{"formula": "(100)-oriented ZnLiNaO2 surface", "sg": "C2/m, monoclinic", "case": "5.3 Å film", "xc": "HSE06", "mean distance to the nearest neighbour [Å]": 1.970, "distance between the film's outermost nuclei [Å]": 3.851, "shortest distance between two atoms [Å]": 1.903}
{"formula": "CdLiAgSiS4", "sg": "I-4, tetragonal", "xc": "optB86b-vdW", "onset of strong absorption (10 per μm) [eV]": 3.026, "reflectance at 589 nm [%]": 21.73, "refractive index at 589 nm": 2.745, "extinction coefficient at 589 nm": 0.061, "refractive index at 193 nm": 2.365, "extinction coefficient at 193 nm": 1.474}
{"formula": "SnPt2Sb3", "sg": "Pm, monoclinic", "xc": "HSE06", "density of states within about 0.4 eV of the Fermi level [states/eV per atom]": 0.226}
{"formula": "NiRhMg4", "sg": "P4/mmm, tetragonal", "case": "neutral antisite Mg on the Rh sublattice (Mg_Rh), 24-atom cell, from the pure elements", "xc": "HSE06", "remark": "doubtful: it includes the strain energy of another functional's geometry", "formation energy [eV]": 1.9}
{"formula": "Mn6Ge2P", "sg": "P-62m", "xc": "r²SCAN", "lattice constant a [Å]": 6.392, "lattice constant c [Å]": 3.394, "density [g/cm³]": 6.995, "mean distance to the nearest neighbour [Å]": 2.413, "shortest distance between two atoms [Å]": 2.314}
{"formula": "In4Ca2O7N", "sg": "Cm, monoclinic", "case": "close pair", "xc": "r²SCAN", "remark": "doubtful: it includes the strain energy of another functional's geometry", "interaction energy of the pair (negative for attraction) [eV]": -0.982}
{"formula": "CuNi2Co7", "sg": "P3m1, trigonal", "case": "substitutional Pd impurity at the Ni site (Pd_Ni) (site 2 of 2), 25% Pd", "xc": "r²SCAN", "lattice constant a [Å]": 2.496, "lattice constant c [Å]": 20.39, "mean distance from the doped site to its 12 nearest neighbours [Å]": 2.583, "change in volume per atom [%]": 2.597}
{"formula": "ordered Ba0.5Sr0.5PdZn", "sg": "C2/m, monoclinic", "xc": "N12", "density of states within about 0.4 eV of the Fermi level [states/eV per atom]": 0.421}